| crystal | system | method | remark | result |
|---|---|---|---|---|
| N diffusion along the coherent interface of Rh(111) with Ru(0001) | domain matching at 1:1 surface unit cells, 0° twist, Ru carrying strains of -0.6% and -0.6% | PBEsol | the same calculation in r2SCAN missed its lab check; an idealized interface | interstitial N migration energy along [-101] 1.39 eV; interstitial N migration energy along [1-21] 1.39 eV |
| N diffusion along the coincidence interface of Ru(0001) with β-Si3N4(0001) | 25:3 coincidence cell, rotation angle 30°, Si3N4 strained by 2.6% and 2.6% | RPBE | the same calculation in r2SCAN missed its lab check; an idealized interface | interstitial N migration energy along [2-1-10] 2.41 eV; interstitial N migration energy along [01-10] 2.41 eV |